Computed values

Ti2NbSi2 (space group P4/mbm) by WC -> wavenumber of the lowest-lying optical phonon at the Brillouin zone centre (negative if imaginary) 118.7 cm^-1